Relaxed structures from a DFT study of these cases:
- N on O's site with added H near the interface of amorphous Al2O3 on amorphous InGa3Zn2O8
- N on O's site near the interface of amorphous Al2O3 on amorphous InGa3Zn2O8

They can include metastable forms and reference structures, such as a clean host or a free molecule. Learned potentials proposed many of the starting structures, and made any amorphous part.

A periodic cell (Al52Ga30HIn10NO157Zn20), relaxed in r2SCAN:
271
Lattice="11 0 0 0 11 0 0 0 25.3497" pbc="T T T"
Ga 8.372 3.902 0.217
O 7.874 9.384 0.233
O 0.295 9.914 0.283
In 2.519 3.908 0.412
Zn 7.56 0.336 0.693
Zn 3.605 0.708 0.676
O 5.646 7.199 0.768
Ga 5.554 5.233 0.938
Ga 9.596 9.103 0.922
Ga 3.428 7.337 0.994
O 3.695 5.472 1.146
O 5.785 3.194 1.19
O 8.947 5.467 1.152
In 10.976 6.199 1.235
O 1.515 7.732 1.195
O 8.98 2.831 1.615
O 2.981 2.314 1.681
Zn 10.929 2.89 1.684
O 3.285 10.145 1.738
O 0.371 1.007 1.754
Zn 1.445 9.708 1.904
O 9.004 10.57 2.138
O 6.283 0.368 2.167
O 0.768 4.491 2.329
O 9.874 7.812 2.325
Ga 6.04 2.109 2.607
O 6.028 5.499 2.776
Zn 8.315 6.418 2.761
O 3.934 7.838 2.75
Ga 10.312 0.401 3.15
O 7.277 8.012 3.096
Ga 5.635 7.293 3.242
Zn 8.669 3.711 3.259
Ga 3.857 9.914 3.449
In 7.308 10.028 3.442
Ga 2.813 2.04 3.465
O 0.387 9.851 3.619
O 4.648 2.568 3.848
O 7.276 2.468 3.939
Zn 4.766 4.608 3.877
O 0.961 6.761 3.875
Ga 10.705 8.094 3.962
Ga 1.264 4.857 4.071
O 2.852 0.377 4.154
O 10.027 1.855 4.295
O 8.732 5.26 4.305
Zn 2.813 7.167 4.284
O 5.44 9.811 4.365
O 1.747 2.993 4.58
O 3.113 5.247 4.658
O 2.99 8.933 5.014
O 8.622 10.691 4.955
O 5.204 7.236 5.103
Ga 8.333 1.551 5.207
Zn 1.62 10.327 5.155
Ga 5.508 2.512 5.535
O 5.913 4.319 5.594
O 10.011 8.01 5.634
Zn 10.688 2.996 5.85
O 0.531 4.775 5.821
Ga 4.68 8.854 5.916
O 6.678 1.235 6.137
In 7.812 5.038 6.214
Zn 4.805 5.903 6.377
O 8.764 2.918 6.486
In 2.443 3.902 6.521
Zn 10.76 6.383 6.626
O 4.067 2.49 6.702
In 9.108 9.557 6.693
O 0.616 10.264 6.754
O 4.611 10.454 6.922
O 7.074 9.166 7.269
Ga 6.377 10.857 7.332
O 0.928 2.568 7.433
O 9.18 5.8 7.501
O 1.288 7.12 7.592
Zn 1.388 0.711 7.716
O 3.636 5.145 7.717
O 6.289 6.055 7.653
O 4.184 8.075 7.733
O 8.784 0.27 8.01
Ga 0.868 8.813 7.957
Ga 4.433 1.933 8.409
In 8.018 2.234 8.463
Ga 3.825 9.822 8.525
O 10.084 8.972 8.56
O 3.117 0.714 8.7
O 6.091 1.127 8.712
Zn 2.88 6.711 8.739
In 6.117 7.842 8.811
Ga 5.402 4.844 8.907
O 7.092 4.011 9.031
O 2.068 9.499 9.144
Ga 0.351 2.792 9.236
Zn 8.759 5.133 9.245
O 9.614 3.247 9.519
O 0.225 0.883 9.559
O 4.456 3.311 9.608
Ga 9.601 10.907 9.709
O 1.603 4.026 9.797
O 5.261 9.665 9.779
O 4.816 6.315 9.957
O 7.731 7.398 10.013
Ga 9.459 7.954 9.982
Zn 2.028 0.179 10.321
O 10.007 6.263 10.394
O 8.215 0.981 10.509
Zn 6.289 0.244 10.558
O 2.08 6.962 10.643
Ga 3.049 3.302 10.827
H 4.037 9.498 10.958
O 9.804 9.51 11.033
In 0.723 5.431 11.163
N 2.447 1.68 11.493
O 3.229 9.735 11.496
In 9.118 2.558 11.658
Zn 7.883 6.298 11.737
Ga 4.479 6.312 11.788
O 10.934 3.569 11.963
O 3.566 4.653 12.024
Ga 2.221 8.236 11.977
O 5.39 1.023 12.071
O 8.191 4.439 12.139
O 6.114 6.884 12.407
Zn 3.625 0.428 12.563
O 10.276 1.081 12.833
Ga 1.078 1.517 12.774
Ga 9.87 9.121 12.873
O 3.526 7.405 13.007
O 8.545 7.817 12.974
O 0.663 8.322 13.027
O 0.651 5.634 13.294
Ga 6.21 1.877 13.422
O 1.919 10.977 13.497
O 8.045 2.126 13.636
Ga 6.779 8.213 13.553
O 5.992 3.683 13.7
Al 0.07 4.037 13.686
Zn 4.097 4.114 13.763
Al 7.838 4.087 13.839
O 6.63 10.007 13.778
O 1.27 2.812 14.064
Al 0.724 7.036 14.306
O 9.747 10.017 14.466
Ga 9.47 0.937 14.597
O 9.564 4.031 14.603
O 7.524 5.6 14.797
Al 3.778 7.477 14.849
O 4.231 5.679 15.035
O 5.534 1.341 15.113
O 5.796 7.593 15.093
O 3.4 9.276 15.098
Al 2.031 10.444 15.139
O 2.12 6.776 15.289
Al 6.51 10.826 15.303
O 10.363 7.269 15.358
O 3.317 3.404 15.492
Al 5.905 5.765 15.63
Al 8.8 6.484 15.744
Al 1.48 2.489 15.832
O 8.094 0.367 15.91
O 10.569 1.89 15.911
Al 2.583 5.107 15.888
O 2.333 0.936 16.026
Al 9.991 8.986 15.978
O 0.891 4.266 16.11
O 8.3 8.208 16.09
O 0.724 9.632 16.056
Al 4.83 2.684 16.16
Al 9.893 3.57 16.397
O 5.868 4.107 16.491
O 5.785 9.797 16.511
Al 6.627 8.203 16.737
Al 4.118 9.361 16.731
O 9.055 5.174 16.943
O 8.174 2.865 16.953
O 4.13 7.647 17.016
O 6.75 6.362 17.181
Al 7.389 4.404 17.374
Al 8.063 1.205 17.476
O 2.728 5.298 17.629
O 4.399 1.935 17.657
O 2.975 10.195 17.658
O 1.64 2.517 17.799
Al 1.226 9.614 17.781
Al 2.776 1.019 17.916
O 10.274 9.105 18.103
O 10.402 3.455 18.224
Al 1.271 4.335 18.237
Al 2.969 6.974 18.156
O 1.503 7.95 18.241
O 6.631 0.616 18.328
O 9.455 0.805 18.493
O 6.942 8.539 18.461
O 0.986 0.191 18.599
Al 0.022 1.795 18.552
O 0.217 5.732 18.573
Al 7.349 6.836 18.932
Al 9.569 5.053 18.958
Al 10.852 7.429 18.953
O 7.607 4.774 19.093
O 9.092 6.864 19.091
Al 5.23 1.557 19.21
Al 9.554 10.236 19.35
Al 6.48 10.068 19.374
O 3.5 0.934 19.673
O 4.836 9.353 19.667
O 3.562 6.814 19.79
O 1.967 4.249 20.034
O 6.052 2.916 20.128
O 6.061 6.447 20.092
O 8.056 10.062 20.233
O 0.562 1.883 20.268
Al 1.084 0.141 20.485
Al 6.24 4.705 20.519
O 5.82 0.467 20.626
Al 5.006 7.83 20.65
O 2.208 9.736 20.597
O 9.88 4.706 20.685
O 0.285 7.496 20.676
Al 3.883 10.472 20.681
Al 3.025 5.485 20.794
O 10.536 10.313 20.781
Al 1.405 3.045 21.22
O 4.462 4.613 21.385
Al 6.662 1.826 21.477
Al 0.145 5.826 21.536
Al 1.832 8.142 21.533
O 6.345 8.562 21.654
O 1.904 6.245 21.923
O 3.692 8.2 21.898
Al 7.701 9.563 21.9
O 8.342 2.347 21.97
O 7.277 4.887 22.031
Al 8.958 4.209 22.141
O 2.78 2.449 22.238
O 1.109 0.386 22.285
O 0.524 3.986 22.392
O 4.016 10.932 22.49
Al 10.724 10.172 22.596
Al 4.216 3.4 22.653
O 9.194 9.06 22.731
O 5.713 2.468 22.84
O 9.89 6.037 22.783
O 7.203 0.097 22.862
Al 2.58 0.831 23.041
O 0.911 8.819 23.041
Al 6.665 5.778 23.443
Al 8.536 1.358 23.458
O 5.088 6.393 23.486
Al 4.305 7.92 23.494
Al 5.472 10.805 23.535
Al 9.339 7.476 23.554
O 10.039 0.484 23.883
O 9.332 3.773 23.936
Al 0.097 3.992 24.062
O 7.67 7.116 24.055
O 5.465 9.151 24.172
O 4.106 3.496 24.416
O 2.97 8.032 24.645
O 2.167 0.583 24.701
Al 5.767 2.609 24.756
O 6.706 4.582 24.819
Al 1.14 8.401 24.784
O 5.185 0.877 24.904
O 7.596 1.931 24.861
O 0.979 5.189 24.996
O 10.348 7.719 24.999
O 0.564 2.622 25.085
Al 6.667 8.2 25.08
Al 0.456 0.773 25.227

A periodic cell (Al52Ga30HIn10NO157Zn20), relaxed in r2SCAN:
271
Lattice="11 0 0 0 11 0 0 0 25.3497" pbc="T T T"
Ga 8.338 3.877 0.222
O 7.836 9.363 0.238
O 0.277 9.897 0.285
In 2.506 3.89 0.415
Zn 7.511 0.321 0.695
Zn 3.609 0.629 0.67
O 5.588 7.183 0.73
Ga 9.568 9.09 0.912
Ga 5.529 5.24 0.985
Ga 3.431 7.326 1.033
O 8.913 5.447 1.137
O 5.778 3.191 1.211
O 3.667 5.448 1.169
In 10.94 6.187 1.205
O 1.495 7.708 1.205
O 2.984 2.258 1.641
O 8.946 2.8 1.619
Zn 10.891 2.86 1.667
O 3.282 10.058 1.733
O 0.341 0.985 1.772
Zn 1.424 9.679 1.904
O 8.958 10.548 2.121
O 6.241 0.339 2.19
O 0.731 4.47 2.28
O 9.824 7.786 2.306
Ga 5.992 2.085 2.618
Zn 8.249 6.356 2.741
O 5.966 5.51 2.838
O 3.904 7.77 2.836
Ga 10.25 0.374 3.156
O 7.242 7.932 3.203
Zn 8.668 3.611 3.298
Ga 2.785 1.964 3.412
In 7.262 9.968 3.432
Ga 5.586 7.269 3.481
Ga 3.821 9.797 3.463
O 0.347 9.824 3.591
O 4.594 2.526 3.854
Zn 4.72 4.563 3.912
O 0.91 6.728 3.896
Ga 10.659 8.071 3.937
O 7.201 2.44 3.983
Ga 1.181 4.816 4.021
O 2.864 0.309 4.128
O 9.921 1.849 4.283
O 8.678 5.199 4.291
Zn 2.753 7.113 4.394
O 5.406 9.622 4.37
O 1.665 2.903 4.484
O 3.027 5.166 4.641
O 8.624 10.649 4.891
O 2.937 8.892 5.098
Zn 1.58 10.322 5.118
Ga 8.236 1.471 5.235
O 5.069 7.112 5.303
Ga 5.48 2.407 5.535
O 5.824 4.247 5.646
O 9.969 7.984 5.611
O 0.416 4.671 5.748
Zn 10.623 2.889 5.848
Ga 4.637 8.823 6.023
O 6.593 1.065 6.111
In 7.746 4.969 6.17
In 2.373 3.788 6.358
O 8.683 2.851 6.514
Zn 10.687 6.31 6.535
Zn 4.672 5.719 6.598
In 9.015 9.518 6.641
O 0.462 10.341 6.634
O 4.021 2.462 6.695
O 4.563 10.412 7.01
O 7.007 9.061 7.15
O 0.955 2.439 7.385
O 9.107 5.757 7.446
O 1.179 7.134 7.478
Ga 6.342 10.778 7.524
Zn 1.531 0.552 7.722
Ga 0.758 8.836 7.743
O 3.197 5.1 7.753
O 6.235 5.859 7.754
O 4.192 8.032 7.897
O 8.63 0.199 8.023
Ga 4.441 1.996 8.412
In 8.069 2.244 8.513
O 10.033 9.006 8.527
O 6.125 1.291 8.699
Zn 2.756 6.84 8.652
Ga 3.861 9.822 8.706
O 3.187 0.766 8.825
In 6.181 7.788 8.789
O 1.992 9.616 8.817
H 2.283 4.415 8.936
Ga 0.423 2.681 9.162
Ga 5.695 4.817 9.242
Zn 8.919 5.157 9.252
O 7.305 3.993 9.402
O 9.752 3.249 9.479
O 5.625 9.81 9.497
O 0.227 0.827 9.553
O 4.502 3.395 9.619
O 1.739 4.011 9.7
Ga 9.59 10.863 9.663
O 7.811 7.291 9.984
Ga 9.511 7.949 9.966
O 4.963 6.303 10.051
Zn 1.965 0.165 10.35
O 10.205 6.3 10.27
O 8.293 1.034 10.502
Zn 6.365 0.319 10.551
O 2.2 6.984 10.625
Ga 3.207 3.276 10.948
O 9.799 9.506 11.018
In 0.835 5.514 11.218
O 3.115 9.798 11.181
N 2.463 1.714 11.496
In 9.201 2.626 11.63
Zn 7.838 6.324 11.77
Ga 4.451 6.423 11.816
O 0.045 3.657 11.901
Ga 2.258 8.386 11.907
O 5.407 1.066 12.032
O 3.552 4.722 12.058
O 8.301 4.504 12.167
Zn 3.668 0.28 12.392
O 6.105 6.945 12.455
O 10.339 1.184 12.844
Ga 1.165 1.518 12.827
Ga 9.893 9.127 12.863
O 3.509 7.524 13.01
O 8.547 7.85 12.971
O 0.671 8.329 12.971
O 0.703 5.664 13.328
Ga 6.229 1.894 13.406
O 1.983 10.96 13.487
O 8.069 2.152 13.616
O 6.029 3.715 13.634
Ga 6.795 8.277 13.57
Al 0.107 4.062 13.661
Al 7.877 4.107 13.837
Zn 4.15 4.163 13.785
O 6.637 10.07 13.784
O 1.305 2.852 14.075
Al 0.766 7.094 14.296
O 9.772 10.061 14.438
Ga 9.492 0.985 14.587
O 9.607 4.046 14.59
O 7.551 5.625 14.793
Al 3.796 7.534 14.854
O 4.257 5.737 15.021
O 5.566 1.395 15.114
O 5.823 7.643 15.109
O 3.444 9.319 15.126
Al 2.079 10.479 15.149
O 2.146 6.829 15.304
O 10.386 7.317 15.332
Al 6.528 10.876 15.319
O 3.345 3.456 15.499
Al 5.932 5.816 15.626
Al 8.829 6.523 15.734
Al 1.5 2.528 15.845
O 8.123 0.401 15.911
O 10.596 1.921 15.915
Al 2.601 5.153 15.895
O 2.36 0.98 16.022
Al 10.013 9.031 15.959
O 0.749 9.669 16.045
O 0.916 4.301 16.131
O 8.326 8.248 16.083
Al 4.848 2.722 16.167
Al 9.921 3.602 16.394
O 5.89 4.147 16.468
O 5.814 9.838 16.526
Al 6.659 8.242 16.746
Al 4.151 9.392 16.764
O 8.193 2.897 16.943
O 9.081 5.208 16.928
O 4.157 7.678 17.04
O 6.779 6.396 17.176
Al 7.411 4.441 17.359
Al 8.08 1.24 17.478
O 2.749 5.332 17.637
O 4.419 1.97 17.66
O 2.985 10.232 17.656
O 1.658 2.545 17.806
Al 1.237 9.643 17.778
Al 2.793 1.052 17.922
O 10.29 9.134 18.095
O 10.417 3.483 18.221
Al 1.285 4.365 18.235
Al 2.986 7.005 18.169
O 1.518 7.981 18.243
O 6.649 0.644 18.332
O 9.468 0.832 18.494
O 6.961 8.564 18.47
O 0.996 0.217 18.599
Al 0.034 1.821 18.551
O 0.23 5.761 18.569
Al 7.36 6.857 18.938
Al 9.583 5.079 18.956
Al 10.865 7.456 18.953
O 7.618 4.802 19.082
O 9.105 6.89 19.09
Al 5.248 1.58 19.211
Al 9.562 10.259 19.345
Al 6.489 10.09 19.386
O 3.518 0.96 19.671
O 4.838 9.372 19.662
O 3.565 6.835 19.806
O 1.963 4.27 20.039
O 6.071 2.934 20.129
O 6.067 6.464 20.093
O 8.068 10.093 20.236
O 0.563 1.898 20.269
Al 1.081 0.157 20.488
Al 6.246 4.721 20.52
O 5.829 0.484 20.628
O 2.212 9.759 20.596
O 9.885 4.722 20.678
O 0.295 7.51 20.678
Al 5.009 7.849 20.659
Al 3.886 10.494 20.679
Al 3.028 5.498 20.802
O 10.541 10.317 20.779
Al 1.4 3.062 21.221
O 4.461 4.609 21.377
Al 6.668 1.844 21.483
Al 0.146 5.84 21.537
Al 1.837 8.159 21.536
O 6.351 8.595 21.638
O 1.904 6.253 21.933
O 3.689 8.224 21.906
Al 7.71 9.583 21.898
O 8.347 2.353 21.977
O 7.278 4.888 22.034
Al 8.969 4.227 22.145
O 2.768 2.458 22.242
O 1.099 0.397 22.288
O 0.501 3.986 22.393
O 4.014 10.954 22.487
Al 10.723 10.173 22.598
Al 4.211 3.403 22.653
O 9.192 9.059 22.73
O 5.708 2.473 22.845
O 9.873 6.038 22.771
O 7.204 0.102 22.871
Al 2.571 0.836 23.046
O 0.915 8.826 23.045
Al 6.647 5.763 23.45
O 5.076 6.39 23.433
Al 8.533 1.367 23.467
Al 9.316 7.472 23.547
Al 4.279 7.907 23.505
Al 5.471 10.803 23.527
O 10.03 0.478 23.889
O 9.32 3.769 23.946
Al 0.086 3.968 24.065
O 7.651 7.106 24.053
O 5.443 9.147 24.162
O 4.091 3.484 24.417
O 2.158 0.552 24.703
O 2.956 8.006 24.665
Al 5.749 2.614 24.765
O 6.671 4.573 24.831
Al 1.135 8.385 24.787
O 5.191 0.865 24.911
O 7.581 1.931 24.869
O 0.966 5.171 24.985
O 10.333 7.709 24.987
O 0.555 2.596 25.085
Al 6.632 8.185 25.069
Al 0.446 0.749 25.235

A periodic cell (Al52Ga30HIn10NO157Zn20), relaxed in r2SCAN:
271
Lattice="11 0 0 0 11 0 0 0 25.3497" pbc="T T T"
Ga 8.354 3.907 0.234
O 7.867 9.379 0.217
O 0.273 9.904 0.278
In 2.499 3.905 0.454
Zn 7.594 0.338 0.715
Zn 3.593 0.678 0.691
O 5.593 7.202 0.717
Ga 9.582 9.082 0.931
Ga 5.531 5.239 0.959
Ga 3.433 7.351 0.998
O 8.95 5.465 1.145
O 5.784 3.193 1.207
O 3.676 5.476 1.152
O 1.51 7.73 1.187
In 10.984 6.188 1.256
O 8.965 2.817 1.61
O 2.983 2.287 1.681
Zn 10.912 2.853 1.72
O 3.288 10.087 1.711
O 0.349 0.973 1.78
Zn 1.433 9.716 1.902
O 8.991 10.553 2.124
O 6.284 0.348 2.161
O 0.793 4.451 2.315
O 9.871 7.79 2.329
Ga 6.047 2.087 2.611
O 6.017 5.515 2.785
Zn 8.299 6.389 2.764
O 3.929 7.815 2.775
O 7.268 7.997 3.075
Ga 10.279 0.359 3.193
Zn 8.699 3.656 3.292
Ga 5.628 7.295 3.32
Ga 3.849 9.842 3.435
Ga 2.837 2.003 3.466
In 7.3 10.014 3.459
O 0.387 9.819 3.607
O 0.973 6.714 3.848
O 7.286 2.429 3.944
O 4.662 2.528 3.857
Zn 4.803 4.564 3.902
Ga 10.726 8.056 3.96
O 2.866 0.326 4.116
Ga 1.287 4.809 4.065
O 10.017 1.882 4.274
O 8.737 5.233 4.299
Zn 2.817 7.129 4.333
O 5.432 9.743 4.35
O 1.762 2.943 4.575
O 3.127 5.203 4.647
O 8.724 10.681 4.881
O 2.978 8.905 5.045
O 5.181 7.212 5.149
Zn 1.622 10.326 5.139
Ga 8.333 1.517 5.226
Ga 5.538 2.429 5.547
O 5.945 4.248 5.597
O 10.063 7.979 5.642
O 0.548 4.714 5.811
Zn 10.729 2.923 5.858
Ga 4.674 8.857 5.958
O 6.688 1.107 6.102
In 7.845 4.995 6.216
Zn 4.837 5.835 6.39
O 8.782 2.869 6.508
In 2.469 3.86 6.516
Zn 10.79 6.324 6.618
O 4.088 2.454 6.702
In 9.156 9.564 6.667
O 0.548 10.286 6.684
O 4.622 10.444 6.959
O 7.13 9.123 7.152
O 0.986 2.475 7.424
Ga 6.393 10.795 7.448
O 9.228 5.735 7.498
O 1.345 7.069 7.531
O 6.351 5.986 7.622
O 3.649 5.107 7.711
Zn 1.494 0.588 7.762
O 4.254 8.056 7.771
Ga 0.873 8.767 7.806
O 8.778 0.236 8.044
Ga 4.48 1.954 8.42
In 8.082 2.253 8.504
O 10.128 8.92 8.519
Ga 3.907 9.803 8.629
O 6.167 1.225 8.688
Zn 2.947 6.719 8.679
In 6.236 7.809 8.735
O 3.206 0.728 8.786
O 2.068 9.556 8.901
Ga 5.501 4.833 8.955
O 7.185 4.029 9.14
Ga 0.417 2.751 9.203
Zn 8.845 5.17 9.288
O 5.606 9.752 9.517
O 0.263 0.856 9.599
O 4.514 3.33 9.631
O 9.706 3.256 9.553
Ga 9.622 10.905 9.721
O 1.634 3.99 9.819
O 4.917 6.334 9.907
Ga 9.552 7.902 9.949
O 7.843 7.243 9.951
Zn 2.049 0.148 10.335
O 10.228 6.267 10.345
Zn 6.372 0.272 10.531
O 8.286 1.032 10.533
O 2.333 6.94 10.726
Ga 3.097 3.291 10.828
O 9.766 9.481 11.004
In 0.862 5.406 11.229
O 3.12 9.794 11.272
N 2.513 1.691 11.534
Ga 4.251 6.487 11.648
In 9.202 2.632 11.658
Zn 7.707 6.306 11.72
O 5.435 1.018 12.031
O 3.514 4.722 11.987
Ga 2.217 8.41 11.959
O 0 3.593 12.142
O 8.223 4.495 12.137
Zn 3.683 0.276 12.429
O 5.957 6.947 12.371
Ga 1.089 1.389 12.683
O 10.297 1.079 12.832
Ga 9.81 9.071 12.835
O 8.444 7.819 12.959
O 0.601 8.31 12.969
O 3.45 7.532 13.064
O 0.811 5.63 13.349
Ga 6.234 1.851 13.396
Ga 6.677 8.246 13.508
O 1.935 10.923 13.51
O 8.073 2.118 13.629
Zn 4.307 4.337 13.642
O 6.066 3.666 13.681
Al 7.854 4.122 13.819
O 6.578 10.037 13.794
Al 0.157 4.097 13.88
O 1.373 2.652 14.076
H 2.333 2.905 14.177
Al 0.768 7.083 14.281
O 9.697 10.009 14.42
Ga 9.396 0.914 14.537
O 9.537 4.068 14.622
O 7.494 5.626 14.796
Al 3.756 7.546 14.868
O 4.224 5.749 15.028
O 5.531 1.367 15.103
O 5.797 7.641 15.118
O 3.409 9.327 15.178
Al 2.03 10.459 15.167
O 3.365 3.446 15.301
O 2.11 6.841 15.35
O 10.355 7.279 15.291
Al 6.464 10.839 15.322
Al 5.889 5.832 15.651
Al 8.798 6.495 15.709
O 0.878 4.254 15.789
Al 2.572 5.121 15.811
O 8.066 0.372 15.916
O 10.49 1.924 15.876
Al 1.274 2.425 15.949
Al 9.976 8.992 15.912
O 2.259 0.973 16.062
Al 4.809 2.717 16.106
O 8.319 8.211 16.125
O 0.681 9.665 16.065
Al 9.741 3.568 16.405
O 5.818 4.156 16.485
O 5.771 9.817 16.555
Al 6.643 8.236 16.756
Al 4.109 9.367 16.821
O 9.01 5.199 16.942
O 8.092 2.884 16.968
O 4.117 7.646 17.051
O 6.723 6.389 17.208
Al 7.325 4.453 17.39
Al 8.012 1.212 17.48
O 4.353 1.987 17.625
O 2.648 5.266 17.574
O 2.924 10.226 17.673
O 1.576 2.588 17.797
Al 1.175 9.636 17.806
Al 2.744 1.046 17.925
Al 2.919 6.953 18.131
O 10.36 3.48 18.191
O 1.476 7.959 18.234
O 10.28 9.133 18.168
O 6.586 0.636 18.335
Al 1.282 4.359 18.377
O 9.415 0.837 18.498
O 6.939 8.563 18.488
O 0.954 0.249 18.605
Al 10.956 1.828 18.608
O 0.199 5.74 18.581
Al 9.535 5.076 18.968
Al 7.329 6.86 18.957
Al 10.831 7.452 18.97
O 7.587 4.794 19.107
O 9.076 6.877 19.106
Al 5.199 1.591 19.192
Al 6.446 10.08 19.41
Al 9.531 10.267 19.37
O 4.777 9.374 19.62
O 3.466 0.981 19.661
O 3.525 6.792 19.765
O 6.033 2.926 20.127
O 1.967 4.258 20.085
O 6.028 6.456 20.098
O 8.034 10.131 20.244
O 0.535 1.928 20.291
Al 1.062 0.172 20.502
Al 6.213 4.714 20.539
O 5.758 0.478 20.619
Al 4.968 7.851 20.617
O 2.184 9.77 20.593
O 9.878 4.706 20.684
O 0.271 7.505 20.688
Al 3.867 10.51 20.672
Al 3.022 5.514 20.843
O 10.514 10.354 20.799
Al 1.389 3.053 21.279
O 4.444 4.61 21.398
Al 6.636 1.822 21.485
Al 1.806 8.172 21.543
Al 0.123 5.841 21.564
O 6.319 8.63 21.566
O 1.88 6.265 21.948
O 3.668 8.206 21.876
Al 7.684 9.594 21.901
O 8.321 2.36 21.963
O 7.26 4.894 22.035
Al 8.943 4.225 22.15
O 1.09 0.422 22.294
O 2.766 2.459 22.27
O 0.5 4.007 22.42
O 3.989 10.94 22.487
Al 10.699 10.197 22.616
Al 4.204 3.411 22.683
O 9.169 9.069 22.727
O 7.172 0.127 22.843
O 5.695 2.476 22.848
O 9.839 6.045 22.773
O 0.894 8.846 23.041
Al 2.564 0.834 23.067
O 5.067 6.397 23.416
Al 8.521 1.391 23.464
Al 6.641 5.778 23.452
Al 4.281 7.919 23.48
Al 5.449 10.819 23.532
Al 9.309 7.486 23.561
O 10.012 0.493 23.885
O 9.31 3.759 23.94
O 7.637 7.128 24.043
Al 0.076 3.971 24.094
O 5.458 9.152 24.132
O 4.093 3.504 24.441
O 2.954 8.03 24.632
O 2.145 0.564 24.717
Al 5.747 2.606 24.778
O 6.687 4.593 24.831
Al 1.126 8.399 24.787
O 5.151 0.881 24.899
O 7.57 1.929 24.869
O 0.961 5.176 25.005
O 10.336 7.709 24.991
O 0.543 2.601 25.105
Al 6.643 8.213 25.076
Al 0.437 0.759 25.256
